First-principles data

1. PuGd₂O₆ in Immm: r2SCAN calculated E_g 0.22 eV
2. BeK₄As₂ in R3̄m: HSE06 calculated min. direct gap 1.55 eV, crystallographic density D_x 2.17 g/cm³, formation energy with respect to competing phases -62 meV atom⁻¹